Simulation summary

Y2Ag3SnS6 in C2/m / r2SCAN / ε_1 at 633 nm: 7.1 / optical dielectric constant (imaginary part, 633 nm): 4.0
ZrNi5B2 in Immm / r2SCAN / average atomic basin volume of zirconium from Bader analysis: 12.6 Å3 / average atomic basin volume of nickel from Bader analysis: 10.8 Å3 / average atomic basin volume of boron from Bader analysis: 8.3 Å3
Ti2Rh in Cmcm / r2SCAN / EFG V_zz (Rh): 4.43 ×10²¹ V/m² / Rh quadrupolar asymmetry parameter η_Q: 0.12
Mg2Zn4Ga3 in P-1 / r2SCAN / imaginary part of the dielectric constant due to interband transitions at 3 eV: 14 / imaginary part of the dielectric constant due to interband transitions at 5 eV: 2.2
La3Cu3Si in C2/m / r2SCAN / average atomic basin volume of lanthanum from Bader analysis: 25.5 Å3 / average atomic basin volume of copper from Bader analysis: 22.2 Å3 / average atomic basin volume of silicon from Bader analysis: 23.5 Å3
BaPdSn2 in Cmcm / r2SCAN / reflectance at 450 nm: 40 % / reflectance at 550 nm: 44 % / reflectance at 633 nm: 50 % / reflectance at 650 nm: 51 %
NdNiGe2 in Cmcm / r2SCAN / elastic constant C11: 155 GPa / elastic constant C12: 74.2 GPa / elastic constant C13: 66.4 GPa / elastic constant C22: 176 GPa / elastic constant C23: 89.4 GPa / elastic constant C33: 169 GPa
ScMgGa2 in P4/mmm / r2SCAN / EFG V_zz (Sc): -0.86 ×10²¹ V/m² / Sc quadrupolar asymmetry parameter η_Q: 0.00 / magnitude of e²qQ/h at the Sc site: 4.55 MHz / highest-frequency Sc NQR line: 0.976 MHz / EFG V_zz (Mg): 0.55 ×10²¹ V/m² / Mg quadrupolar asymmetry parameter η_Q: 0.00
AgCuF5 in C2/m / r2SCAN+U+rVV10 / silver site moment: -0.47 μ_B
LaYSn in I4/mmm / r2SCAN / elastic constant C11: 85.5 GPa / elastic constant C12: 34.7 GPa / elastic constant C13: 31.1 GPa / elastic constant C33: 121 GPa / elastic constant C44: 26.1 GPa / elastic constant C66: 45.2 GPa
Pd5AlTe in P4/mmm / r2SCAN / imaginary part of the dielectric constant due to interband transitions at 3 eV: 10 / imaginary part of the dielectric constant due to interband transitions at 5 eV: 5.8
Ba3PdGa3 in Cmcm / r2SCAN / CIELAB lightness L*: 75 / a* value: -2 / b*: 2 / C* (CIELAB color): 3